{"compound": "Ti2Sn", "space_group": "I4/mmm, no. 139", "system": "+2.4% shear, axes [001] and [100]", "method": "PET-OMAD-S (machine-learned potential)", "remark": "without LO-TO splitting", "top optical phonon [cm⁻¹]": 268}
{"compound": "NiSnO3", "space_group": "R-3, no. 148", "system": "under uniaxial strain of -1.5% in the [11-20] direction", "method": "PBEsol", "volume [Å³ per atom]": 11}